DFT results

| Crystal | Symmetry | Case | Method | D(E) averaged from about 0.4 eV below to about 0.4 eV above EF [states/eV per atom] |
|---|---|---|---|---|
| MoSi2-type Ti2Pd | I4/mmm | Y substituting for Pd, 1 in 9 | HSE06 | 0.645 |
| MoSi2-type Au2Al | - | - | rev-vdW-DF2 | 0.241 |